Relaxed structures from a DFT study of Be on C's site next to N on C's site in C (Fd-3m)

They can include metastable forms and reference structures, such as a clean host or a free molecule. Learned potentials proposed many of the starting structures, and made any amorphous part.

A periodic cell (BeC254N, charge +1, net moment 2 μB), relaxed in r2SCAN:
256
Lattice="-7.1195 7.1195 7.1195 7.1195 -7.1195 7.1195 7.1195 7.1195 -7.1195" pbc="T T T"
C 6.231 6.24 -6.224
C 7.117 5.335 -5.336
C 6.231 8.004 -4.459
C 7.945 6.146 -4.366
C 7.117 3.556 -3.557
C 10.677 3.559 -3.56
C 5.335 5.338 -3.558
C 8.893 5.331 -3.55
C 7.117 7.116 -3.555
C 6.225 2.665 -2.666
C 9.786 2.668 -2.669
C 4.444 4.447 -2.667
C 8.005 4.432 -2.652
C 6.215 6.223 -2.656
C 4.45 8.007 -2.672
C 3.554 1.782 -1.777
C 7.118 1.778 -1.778
C 10.675 1.78 -1.782
C 5.337 3.559 -1.779
C 8.897 3.553 -1.773
C 3.557 5.34 -1.779
C 7.117 5.337 -1.775
C 1.779 7.12 -1.78
C 5.334 7.12 -1.775
C 3.56 8.899 -1.782
C 6.229 0.888 -0.889
C 9.786 0.89 -0.89
C 4.445 2.667 -0.887
C 8.007 2.666 -0.885
C 11.562 2.674 -0.894
C 6.225 4.446 -0.885
C 9.786 4.45 -0.888
C 2.666 4.451 -0.89
C 4.445 6.228 -0.887
C 8.007 6.229 -0.887
C 2.669 8.009 -0.891
C 6.228 8.008 -0.889
C 0.89 9.789 -0.889
C 4.452 9.785 -0.893
C 2.675 11.556 -0.902
C 7.119 -0.001 0
C 10.676 0.001 0
C 1.758 1.805 -0.024
C 5.339 1.779 0.001
C 8.897 1.778 0.002
C 12.447 1.786 -0.005
C 3.554 3.558 -0.001
C 7.118 3.559 0.002
C 10.675 3.562 0
C 1.778 5.342 0
C 5.336 5.339 0.001
C 8.897 5.34 0.001
C 0 7.12 0.002
C 3.557 7.12 0.001
C 7.118 7.119 0.001
C 1.779 8.899 0
C 5.34 8.898 0
C -0.001 10.679 0.001
C 3.561 10.675 -0.001
C 1.782 12.455 -0.001
N 0.815 0.963 0.817
C 6.231 -0.891 0.889
C 9.788 -0.889 0.89
C 4.452 0.888 0.892
C 8.008 0.889 0.891
C 11.564 0.892 0.888
C 2.659 2.667 0.896
C 6.229 2.67 0.892
C 9.786 2.67 0.89
C 4.446 4.448 0.892
C 8.008 4.45 0.891
C 0.886 4.454 0.888
C 2.668 6.23 0.89
C 6.227 6.229 0.891
C 0.889 8.009 0.891
C 4.448 8.008 0.89
C -0.891 9.789 0.892
C 2.669 9.786 0.889
C 0.891 11.565 0.892
Be 1.729 0.05 1.73
C 7.119 -1.78 1.779
C 10.678 -1.779 1.78
C 5.34 -0.001 1.781
C 8.898 0 1.78
C 12.455 0.002 1.779
C -0.026 1.805 1.759
C 3.563 1.781 1.784
C 7.119 1.78 1.781
C 10.676 1.781 1.779
C 1.777 3.563 1.779
C 5.342 3.564 1.78
C 8.897 3.56 1.781
C -0.002 5.342 1.779
C 3.558 5.34 1.78
C 7.119 5.341 1.78
C -1.782 7.12 1.781
C 1.778 7.12 1.78
C 5.338 7.119 1.78
C -0.002 8.899 1.781
C 3.558 8.899 1.779
C 1.779 10.678 1.781
C 6.23 -2.67 2.668
C 9.787 -2.669 2.67
C 4.454 -0.889 2.67
C 8.009 -0.889 2.669
C 11.566 -0.89 2.671
C 6.231 0.891 2.671
C 9.788 0.89 2.669
C 0.894 2.667 2.66
C 4.462 2.683 2.676
C 8.009 2.671 2.671
C 11.567 2.671 2.667
C -0.892 4.451 2.667
C 2.669 4.451 2.671
C 6.231 4.453 2.672
C 0.889 6.23 2.669
C 4.448 6.23 2.67
C -0.892 8.009 2.671
C 2.668 8.009 2.669
C 6.228 8.01 2.669
C 0.888 9.786 2.671
C 4.449 9.788 2.668
C -0.904 11.556 2.676
C 2.668 11.563 2.67
C 2.752 0.953 2.754
C 7.118 -3.558 3.557
C 10.676 -3.56 3.56
C 5.339 -1.779 3.559
C 8.898 -1.778 3.558
C 3.568 0.005 3.569
C 7.119 0.001 3.56
C 10.678 0 3.559
C -1.779 1.782 3.556
C 1.782 1.781 3.564
C 5.342 1.781 3.562
C 8.898 1.779 3.559
C -0.003 3.558 3.556
C 3.56 3.563 3.562
C 7.119 3.562 3.561
C 10.678 3.559 3.559
C -1.781 5.34 3.559
C 1.779 5.34 3.559
C 5.339 5.341 3.56
C -0.001 7.12 3.559
C 3.556 7.12 3.558
C -1.784 8.899 3.561
C 1.778 8.899 3.56
C 5.336 8.9 3.557
C 9.785 -4.449 4.449
C 4.446 -2.668 4.448
C 8.007 -2.665 4.446
C 9.787 -0.889 4.45
C 8.009 0.891 4.45
C -0.889 2.667 4.447
C 9.79 2.667 4.446
C -2.668 4.447 4.446
C 0.891 4.448 4.447
C -0.888 6.228 4.446
C 2.668 6.23 4.45
C 6.227 6.232 4.449
C 0.888 8.008 4.45
C 4.444 8.011 4.446
C 2.668 -0.889 4.456
C 6.23 -0.888 4.45
C 0.891 0.888 4.454
C 4.466 0.893 4.468
C 2.675 2.683 4.464
C 6.233 2.673 4.453
C 4.451 4.454 4.453
C 8.01 4.452 4.451
C -2.674 8.007 4.451
C 5.335 -3.557 5.337
C 8.897 -3.552 5.332
C 3.558 -1.779 5.341
C 7.118 -1.777 5.338
C 1.779 -0.001 5.342
C 5.345 0.001 5.346
C -0.001 1.779 5.34
C 3.561 1.781 5.344
C 7.12 1.78 5.341
C -1.78 3.559 5.338
C 1.778 3.564 5.344
C 5.339 3.562 5.341
C 8.898 3.556 5.336
C -3.559 5.338 5.337
C 0 5.339 5.338
C 3.558 5.341 5.341
C 7.117 5.344 5.342
C -1.777 7.12 5.336
C 1.778 7.119 5.339
C 5.331 7.121 5.332
C 8 -4.433 6.214
C 6.224 -2.664 6.226
C 4.449 -0.888 6.232
C 8.008 -0.888 6.229
C 2.669 0.891 6.233
C 6.233 0.891 6.234
C 0.89 2.67 6.231
C 4.452 2.673 6.234
C -0.887 4.446 6.227
C 2.67 4.453 6.233
C 6.231 4.453 6.232
C -6.225 6.24 6.233
C -2.658 6.223 6.217
C 0.889 6.229 6.229
C 4.447 6.232 6.229
C -4.461 8.004 6.233
C 6.212 8.018 6.214
C 7.113 -3.549 7.114
C 5.336 -1.777 7.12
C 3.558 0.001 7.121
C 1.779 1.78 7.12
C 5.34 1.78 7.121
C 0 3.559 7.12
C 3.56 3.562 7.121
C -1.777 5.337 7.119
C 1.778 5.341 7.12
C 5.341 5.344 7.118
C -3.557 7.116 7.119
C 7.093 7.14 7.095
C -4.367 6.146 7.947
C 6.212 -4.433 8.001
C 4.444 -2.665 8.009
C 2.668 -0.889 8.01
C 6.228 -0.888 8.01
C 0.889 0.889 8.01
C 4.448 0.891 8.011
C -0.887 2.665 8.008
C 2.669 2.671 8.011
C -2.653 4.432 8.006
C 0.89 4.45 8.009
C 4.45 4.452 8.012
C 5.331 -3.552 8.898
C 3.556 -1.778 8.9
C 1.778 0 8.899
C 0 1.778 8.899
C 3.557 1.779 8.9
C -1.775 3.553 8.899
C 1.779 3.56 8.899
C 5.334 3.556 8.899
C -3.552 5.331 8.895
C 2.668 -2.669 9.789
C 0.889 -0.889 9.789
C 4.448 -0.889 9.789
C 2.668 0.89 9.789
C 0.889 2.67 9.788
C 4.445 2.667 9.791
C 1.779 -1.779 10.679
C -0.002 0.001 10.677
C 3.558 0 10.679
C 1.778 1.781 10.677
C 2.669 -0.89 11.568
C 0.886 0.892 11.565
C -0.895 2.674 11.564
C -0.007 1.786 12.449
C 1.777 0.002 12.456

A periodic cell (BeC254N, net moment 1 μB), relaxed in r2SCAN:
256
Lattice="-7.1195 7.1195 7.1195 7.1195 -7.1195 7.1195 7.1195 7.1195 -7.1195" pbc="T T T"
C 7.116 5.342 -5.341
C 6.228 4.451 -4.45
C 4.45 6.231 -4.45
C 3.561 3.561 -3.558
C 7.117 3.561 -3.56
C 5.339 5.341 -3.559
C 3.562 7.123 -3.559
C 2.673 2.672 -2.668
C 6.229 2.67 -2.67
C 4.45 4.452 -2.669
C 8.008 4.45 -2.672
C 2.676 6.237 -2.669
C 6.229 6.231 -2.67
C 4.45 8.011 -2.67
C 2.669 9.789 -2.671
C 3.56 1.781 -1.78
C 7.118 1.779 -1.78
C 1.786 3.565 -1.777
C 5.339 3.56 -1.78
C 8.902 3.56 -1.785
C 3.562 5.344 -1.777
C 7.119 5.339 -1.781
C 1.782 7.123 -1.779
C 5.339 7.121 -1.778
C 3.559 8.9 -1.78
C 2.671 0.892 -0.889
C 6.228 0.89 -0.89
C 9.777 0.888 -0.882
C 0.904 2.67 -0.879
C 4.45 2.67 -0.89
C 8.01 2.668 -0.892
C 6.23 4.447 -0.892
C 2.674 4.453 -0.887
C 0.892 6.234 -0.888
C 4.451 6.233 -0.887
C 2.669 8.012 -0.889
C 3.559 0.003 -0.002
C 7.117 0 0.001
C 1.786 1.783 0.006
C 5.339 1.78 0
C 8.894 1.777 0.004
C 0.003 3.562 0.002
C 3.561 3.56 0.002
C 7.12 3.559 -0.002
C 1.781 5.342 0.002
C 5.339 5.336 -0.002
C 0 7.122 0.001
C 3.558 7.125 0.006
C 1.773 8.901 -0.005
C 2.666 -0.885 0.887
C 6.227 -0.888 0.89
C 9.787 -0.891 0.892
C 13.346 -0.889 0.889
C 0.889 0.892 0.889
C 4.449 0.891 0.89
C 8.006 0.89 0.893
C 11.568 0.89 0.888
C 2.673 2.67 0.894
C 6.229 2.669 0.89
C 9.79 2.668 0.888
C 4.45 4.448 0.891
C 8.012 4.446 0.888
C 0.891 4.451 0.892
C -0.89 6.233 0.893
C 2.671 6.232 0.893
C 6.232 6.217 0.881
C 0.888 8.011 0.89
C 4.454 8.02 0.898
C 2.654 9.795 0.878
C 0.884 11.573 0.887
C 3.554 -1.77 1.776
C 7.115 -1.781 1.78
C 10.679 -1.78 1.781
C 1.776 0.003 1.779
C 5.338 0.002 1.78
C 8.897 0 1.781
C 12.458 0.001 1.779
C -0.001 1.781 1.779
C 3.561 1.781 1.782
C 7.118 1.78 1.781
C 10.679 1.779 1.778
C 1.78 3.559 1.781
C 5.34 3.559 1.78
C 8.901 3.558 1.779
C 0 5.341 1.781
C 3.559 5.338 1.782
C 7.121 5.336 1.78
C -1.78 7.121 1.781
C 1.781 7.124 1.78
C 5.341 7.117 1.787
C -0.003 8.9 1.78
C 3.539 8.92 1.766
C -1.782 10.678 1.782
C 1.769 10.684 1.776
C 2.655 -2.656 2.664
C 6.225 -2.671 2.679
C 9.792 -2.667 2.672
C 0.885 -0.886 2.669
C 4.448 -0.886 2.669
C 8.009 -0.889 2.672
C -0.892 0.891 2.669
C 2.668 0.891 2.67
C 6.229 0.891 2.671
C 9.789 0.89 2.67
C -2.67 2.669 2.669
C 0.888 2.669 2.67
C 4.449 2.669 2.671
C 8.009 2.669 2.669
C -0.891 4.449 2.67
C 2.666 4.447 2.672
C 6.229 4.447 2.67
C -2.67 6.229 2.669
C 0.888 6.229 2.672
C 4.445 6.224 2.675
C -0.891 8.01 2.671
C 2.67 8.013 2.679
C -2.67 9.789 2.671
C 0.885 9.79 2.669
C 3.539 -3.54 3.54
C 7.141 -3.54 3.578
C 1.772 -1.773 3.559
C 5.339 -1.776 3.559
C 8.91 -1.769 3.563
C -0.003 0.002 3.559
C 3.558 0.002 3.559
C 7.119 0.001 3.56
C -1.781 1.78 3.559
C 1.778 1.78 3.56
C 5.339 1.78 3.56
C 8.899 1.78 3.559
C -3.559 3.558 3.559
C -0.004 3.557 3.56
C 3.558 3.558 3.561
C 7.119 3.559 3.559
C -1.781 5.339 3.559
C 1.768 5.329 3.563
C 5.338 5.337 3.561
C -3.559 7.119 3.559
C -0.002 7.119 3.56
C 3.54 7.097 3.578
C -1.781 8.9 3.56
C 1.776 8.899 3.559
C 4.457 -2.674 4.441
C 8.03 -2.649 4.448
C 2.668 -0.889 4.448
C 0.888 0.89 4.45
C 4.449 0.89 4.45
C 8.009 0.891 4.45
C -0.892 2.668 4.45
C 6.228 2.669 4.45
C -2.671 4.45 4.449
C 8.009 4.448 4.449
C -4.449 6.229 4.449
C -0.892 6.229 4.45
C 2.649 6.209 4.448
C -2.67 8.01 4.45
C 2.673 9.781 4.441
C 6.312 -4.389 4.489
C 6.231 -0.887 4.451
C 2.667 2.668 4.451
C 0.882 4.443 4.45
C 4.447 4.446 4.451
C 6.225 6.225 4.451
C 4.388 7.926 4.489
C 0.887 8.008 4.451
C 7.132 -5.324 5.345
C 5.354 -3.554 5.341
C 3.559 -1.783 5.334
C 7.124 -1.773 5.342
C 1.78 0 5.339
C 5.339 0.001 5.339
C -0.002 1.779 5.341
C 3.559 1.78 5.339
C 7.118 1.78 5.338
C -1.782 3.56 5.339
C 1.775 3.557 5.342
C 5.338 3.559 5.34
C 8.897 3.56 5.338
C -3.561 5.341 5.338
C -0.004 5.337 5.341
C 3.554 5.332 5.343
C 7.117 5.339 5.338
C -1.781 7.121 5.338
C 1.773 7.114 5.342
C 5.323 7.106 5.345
C 3.554 8.884 5.341
C 4.454 -4.454 6.221
C 2.672 -2.673 6.226
C 6.231 -2.659 6.237
C 0.891 -0.892 6.227
C 4.451 -0.891 6.227
C -0.89 0.89 6.231
C 2.671 0.889 6.227
C 6.229 0.891 6.23
C -2.672 2.672 6.228
C 0.886 2.668 6.233
C 4.448 2.669 6.23
C 8.005 2.671 6.227
C -0.894 4.45 6.23
C 2.666 4.445 6.232
C 6.227 4.448 6.23
C -4.454 4.453 6.226
C -2.671 6.233 6.227
C 0.885 6.227 6.232
C 4.449 6.214 6.241
C 7.116 -7.116 7.115
C 5.34 -5.34 7.114
C 3.563 -3.563 7.115
C 1.781 -1.781 7.118
C 5.341 -1.775 7.123
C 0 -0.001 7.119
C 3.56 -0.001 7.117
C -1.782 1.781 7.121
C 1.783 1.78 7.118
C 5.338 1.78 7.119
C -3.565 3.564 7.113
C -0.006 3.56 7.126
C 3.558 3.558 7.121
C 7.116 3.56 7.118
C -5.344 5.343 7.117
C -1.782 5.346 7.114
C 1.777 5.338 7.121
C 5.336 5.333 7.125
C 3.557 7.116 7.121
C 6.229 -4.449 8.007
C 4.451 -2.671 8.007
C 2.673 -0.893 8.007
C 0.902 0.887 8.001
C 4.45 0.889 8.009
C -0.901 2.665 8.018
C 2.671 2.669 8.01
C 6.227 2.67 8.01
C 0.887 4.448 8.013
C 4.449 4.446 8.013
C -2.676 4.464 7.998
C 5.34 -3.56 8.898
C 3.561 -1.782 8.898
C 1.783 -0.002 8.9
C 0.002 1.778 8.907
C 3.56 1.779 8.9
C -1.801 3.58 8.885
C 1.781 3.56 8.902
C -0.807 0.806 9.725
N -2.739 2.739 9.719
C 2.673 -2.674 9.788
C 0.904 -0.905 9.789
C 2.672 0.89 9.79
C 0.895 2.674 9.795
C 1.785 -1.786 10.679
C 0.006 -0.006 10.679
Be -1.837 1.837 10.702
C 1.782 1.781 10.681
C 0.894 0.893 11.571
C 1.78 0.002 12.458
C 0.887 -0.887 13.346
C -0.894 0.893 13.341

A periodic cell (BeC254N, charge -1), relaxed in r2SCAN:
256
Lattice="-7.1195 7.1195 7.1195 7.1195 -7.1195 7.1195 7.1195 7.1195 -7.1195" pbc="T T T"
C 6.176 6.177 -6.166
C 7.098 5.328 -5.33
C 7.998 6.234 -4.456
C 6.234 7.999 -4.456
C 6.232 4.435 -4.434
C 4.434 6.232 -4.434
C 3.557 3.557 -3.557
C 7.115 3.552 -3.551
C 5.335 5.336 -3.554
C 3.551 7.116 -3.551
C 2.666 2.667 -2.667
C 6.229 2.665 -2.664
C 9.786 2.672 -2.671
C 4.447 4.448 -2.666
C 8.006 4.451 -2.671
C 2.664 6.23 -2.664
C 6.227 6.228 -2.669
C 4.45 8.007 -2.671
C 2.671 9.786 -2.671
C 3.554 1.779 -1.774
C 7.118 1.778 -1.777
C 10.675 1.783 -1.782
C 1.778 3.555 -1.774
C 5.338 3.558 -1.777
C 8.897 3.563 -1.781
C 3.557 5.339 -1.777
C 7.118 5.34 -1.78
C 1.777 7.119 -1.777
C 5.34 7.119 -1.78
C 3.562 8.897 -1.781
C 1.783 10.675 -1.782
C 6.23 0.889 -0.889
C 9.789 0.891 -0.89
C 4.449 2.669 -0.888
C 8.008 2.67 -0.89
C 2.669 4.45 -0.888
C 6.229 4.45 -0.889
C 0.888 6.23 -0.889
C 4.449 6.229 -0.889
C 2.67 8.009 -0.89
C 0.89 9.79 -0.89
Be 0.004 0.004 0.005
C 3.559 0 0
C 7.119 0 0
C 10.682 0 0
C 1.79 1.79 0.021
C 5.34 1.78 0.001
C 8.899 1.78 -0.001
C 12.447 1.79 -0.021
C -0.001 3.56 0
C 3.564 3.564 0.002
C 7.119 3.56 0
C 1.779 5.34 0.001
C 5.34 5.341 0.001
C -0.001 7.12 0
C 3.559 7.12 0
C 1.779 8.9 -0.001
C 0 10.682 0
C 1.789 12.448 -0.021
C 6.23 -0.889 0.889
C 9.789 -0.89 0.891
C 4.451 0.89 0.891
C 8.009 0.889 0.889
C 11.572 0.888 0.888
C 2.68 2.68 0.894
C 6.23 2.67 0.89
C 9.788 2.671 0.889
C 0.89 4.452 0.891
C 4.452 4.452 0.891
C 8.009 4.45 0.89
C -0.889 6.23 0.889
C 2.669 6.23 0.89
C 6.229 6.23 0.891
C 0.888 8.01 0.889
C 4.45 8.009 0.89
C -0.891 9.79 0.891
C 2.67 9.789 0.889
C 0.887 11.572 0.888
N 0.954 0.955 0.955
C 3.554 -1.774 1.779
C 7.118 -1.777 1.778
C 10.675 -1.783 1.784
C 1.79 0.02 1.79
C 5.34 0.001 1.78
C 8.899 -0.001 1.78
C 12.447 -0.021 1.79
C 0.02 1.79 1.79
C 3.566 1.783 1.784
C 7.12 1.778 1.778
C 10.681 1.777 1.777
C -1.775 3.555 1.779
C 1.783 3.567 1.784
C 5.342 3.562 1.781
C 8.9 3.558 1.778
C 0 5.34 1.78
C 3.561 5.342 1.781
C 7.12 5.34 1.781
C -1.778 7.119 1.778
C 1.777 7.121 1.778
C 5.339 7.12 1.781
C -0.002 8.9 1.78
C 3.558 8.9 1.778
C -1.783 10.675 1.784
C 1.776 10.682 1.777
C 2.666 -2.667 2.667
C 6.229 -2.664 2.665
C 9.786 -2.671 2.672
C 4.449 -0.888 2.67
C 8.008 -0.89 2.67
C 2.68 0.894 2.681
C 6.23 0.89 2.67
C 9.788 0.889 2.671
C -2.668 2.667 2.667
C 0.893 2.68 2.681
C 4.453 2.673 2.673
C 8.009 2.666 2.666
C -0.889 4.45 2.67
C 2.672 4.454 2.673
C 6.231 4.45 2.671
C -2.665 6.23 2.665
C 0.89 6.23 2.67
C 4.45 6.231 2.671
C -0.891 8.009 2.67
C 2.666 8.009 2.666
C -2.672 9.786 2.672
C 0.888 9.789 2.671
C 3.557 -3.557 3.558
C 7.115 -3.552 3.552
C 1.778 -1.774 3.555
C 5.338 -1.777 3.558
C 8.897 -1.782 3.563
C -0.001 0 3.56
C 3.564 0.002 3.565
C 7.119 0 3.56
C -1.775 1.779 3.555
C 1.783 1.783 3.567
C 5.342 1.781 3.562
C 8.9 1.778 3.558
C -3.557 3.557 3.558
C 0.001 3.564 3.565
C 3.563 3.563 3.563
C 7.123 3.554 3.554
C -1.778 5.339 3.558
C 1.781 5.342 3.562
C 5.343 5.344 3.564
C -3.552 7.116 3.552
C 0 7.12 3.56
C 3.553 7.123 3.554
C -1.782 8.897 3.563
C 1.777 8.9 3.558
C 6.232 -4.434 4.435
C 4.447 -2.666 4.448
C 2.669 -0.888 4.45
C 6.229 -0.889 4.45
C -0.889 2.669 4.45
C -2.667 4.448 4.448
C 8.007 4.439 4.439
C -4.435 6.232 4.435
C -0.89 6.229 4.45
C 4.438 8.007 4.439
C 8.006 -2.671 4.451
C 0.89 0.89 4.452
C 4.452 0.891 4.453
C 8.009 0.89 4.45
C 2.672 2.673 4.454
C 6.231 2.671 4.45
C 0.891 4.452 4.453
C 4.453 4.453 4.454
C 2.67 6.231 4.45
C 6.233 6.234 4.456
C -2.672 8.007 4.451
C 0.889 8.009 4.45
C 7.098 -5.33 5.329
C 5.335 -3.554 5.336
C 3.557 -1.777 5.339
C 7.118 -1.78 5.34
C 1.779 0.001 5.341
C 5.34 0.001 5.341
C 0 1.78 5.341
C 3.561 1.781 5.342
C 7.12 1.781 5.34
C -1.778 3.558 5.339
C 1.781 3.562 5.342
C 5.343 3.564 5.344
C -3.555 5.336 5.336
C 0 5.341 5.341
C 3.563 5.344 5.344
C 7.138 5.335 5.335
C -1.78 7.119 5.34
C 1.78 7.12 5.34
C 5.334 7.139 5.335
C 6.176 -6.166 6.177
C 7.998 -4.456 6.234
C 4.434 -4.434 6.232
C 2.664 -2.664 6.23
C 6.227 -2.669 6.228
C 0.888 -0.889 6.23
C 4.449 -0.889 6.23
C -0.889 0.889 6.23
C 2.669 0.89 6.231
C 6.229 0.891 6.23
C -2.665 2.665 6.23
C 0.89 2.67 6.231
C 4.45 2.671 6.231
C -4.435 4.435 6.232
C -0.89 4.45 6.23
C 2.67 4.45 6.231
C 6.233 4.456 6.234
C -6.166 6.177 6.177
C -2.669 6.228 6.228
C 0.89 6.23 6.23
C 4.455 6.234 6.234
C -4.457 7.999 6.234
C 3.551 -3.552 7.116
C 1.777 -1.777 7.119
C 5.34 -1.78 7.119
C -0.001 0 7.12
C 3.559 0 7.12
C -1.778 1.778 7.119
C 1.777 1.778 7.121
C 5.339 1.781 7.121
C -3.552 3.552 7.116
C 0 3.56 7.12
C 3.553 3.554 7.124
C -1.78 5.34 7.119
C 1.78 5.34 7.121
C 5.334 5.335 7.139
C 6.234 -4.456 7.999
C 4.45 -2.671 8.007
C 2.67 -0.89 8.009
C 0.888 0.889 8.01
C 4.45 0.89 8.009
C -0.891 2.67 8.009
C 2.666 2.666 8.009
C 4.438 4.439 8.008
C -2.672 4.451 8.007
C 0.889 4.45 8.009
C -4.457 6.234 7.999
C 3.562 -1.782 8.898
C 1.779 -0.001 8.9
C -0.002 1.78 8.9
C 3.558 1.778 8.9
C -1.782 3.563 8.898
C 1.777 3.558 8.9
C 2.671 -2.671 9.787
C 0.89 -0.89 9.79
C -0.891 0.891 9.79
C 2.67 0.889 9.789
C -2.672 2.672 9.787
C 0.888 2.671 9.789
C 1.783 -1.783 10.675
C 0 0 10.683
C -1.783 1.783 10.675
C 1.776 1.777 10.682
C 0.887 0.888 11.572
C 1.789 -0.021 12.448
